First-principles data

Q: What does binary-encounter-Bethe (BEB) theory on G0W0 levels//ωB97X-D3(BJ) give for gaseous CoCp(NCMe) (name: (acetonitrile)(cyclopentadienyl)cobalt) (remark: not checked against measurements; a ground state's spin is unsure)?
A: The total EI cross section (8 eV) is 0.0988 Å², the total EI cross section (10 eV) is 0.827 Å², the total EI cross section (12 eV) is 1.71 Å², the total EI cross section (15 eV) is 3.76 Å², the total EI cross section (20 eV) is 8.10 Å² and the total EI cross section (30 eV) is 14.8 Å².

Task: estimate the binary-encounter-Bethe (BEB) theory on Hartree-Fock orbitals with an ωB97M-V threshold result for gaseous WMe (name: methyltungsten) (remark: not checked against measurements).
Answer: total EI cross section (8 eV) 0.131 Å², total EI cross section (10 eV) 0.982 Å² and total EI cross section (12 eV) 2.11 Å²